First-principles data

[hybrid DFT (HSE06)] CoPdCuSn [P3m1], (11-20) surface, slab thickness = 7.8 Å: calculated band-gap energy = 0.00 eV
[HSE03] Cs2IrFCl5 [I4mm], (100) surface, slab thickness = 10.7 Å: calculated band-gap energy = 0.81 eV